First-principles data

β-Si₃N₄, (Mg_Si + Hf_Si) complex by PBE0 -> acceptor level (0/−1) above E_v 1.19 eV, double acceptor level (−1/−2) above E_v 1.93 eV